Simulation summary

According to HSE06, CdCN2 (space group R-3m) has a net spin moment of 0.00 μB/atom.